1. bond-breaking step MoOCl$_{4}$* → MoOCl$_{3}$* + chlorine adatom on molybdenum (110) with a preadsorbed CH$_{3}$ density of 7.1 nm⁻², lateral cell area: 1.12 nm²: harmonic transition-state theory on optB88-vdW//rev-vdW-DF2 (remark: the same calculation in rev-vdW-DF2 missed its lab check on clean surfaces' barriers; the barrier may be too high, as the path starts above the reactants' lowest state; the layer rearranges into a higher form than its reference, and a lower one may exist; may be too fast, as any rise to the separated fragments isn't counted) log10 of the reaction probability per collision from the gas (300 °C, if the layer doesn't block it) 0.0
2. reaction Rh(cod)(Cp)* → Rh(cyclo[CCHCHCHCH])(cod)* + H* on Rh(111) precovered with 5.7 NH per nm², 1.57 nm² cell, cod: 1,5-cyclooctadiene: harmonic transition-state theory on rev-vdW-DF2 (remark: this method missed its lab check on clean surfaces' barriers; any barrier to entering the layer is left out; may be too fast, as any rise to the separated fragments isn't counted) log10 of the reaction probability per collision from the gas (300 °C, if the layer doesn't block it) -2.7
3. the reaction Ru(PhEt)(chd)* → Ru(chd)* + PhEt* on Ru(0001) precovered with 5.0 O per nm², 1.59 nm² cell, PhEt: ethylbenzene, chd: 1,3-cyclohexadiene: harmonic transition-state theory on rev-vdW-DF2 (remark: this method missed its lab check on clean surfaces' barriers; any barrier to entering the layer is left out; DFT didn't follow the whole path; the saddle is mainly another motion than the bond's breaking; may be too fast, as any rise to the separated fragments isn't counted) log10 of the reaction probability per collision from the gas (300 °C, if the layer doesn't block it) 0.0
4. surface reaction HCOOH_ads → HCO_ads + OH_ads on Ir(111) with a F precoverage of 11.6 × 10¹⁴ atoms/cm², lateral cell area: 1.03 nm²: harmonic transition-state theory on optB88-vdW//rev-vdW-DF2 (remark: the same calculation in rev-vdW-DF2 missed its lab check on clean surfaces' barriers; any barrier to entering the layer is left out) log10 of the reaction probability per collision from the gas (300 °C, if the layer doesn't block it) 0.0